Computed values

Calculations on nitrogen-site hydrogen in a-Si–N (42.9 at.% Si and 57.1 at.% N) with hybrid DFT (HSE06) (remark: this method failed its lab check in oxides; a learned potential made the glass) yield a site-to-site standard deviation of the ε(+2/+1) transition level relative to the valence band maximum of 0.45 eV, a site-to-site standard deviation of the ε(+1/0) transition level relative to the valence band maximum of 0.51 eV and a site-to-site standard deviation of the ε(+2/0) transition level relative to the valence band maximum of 0.44 eV.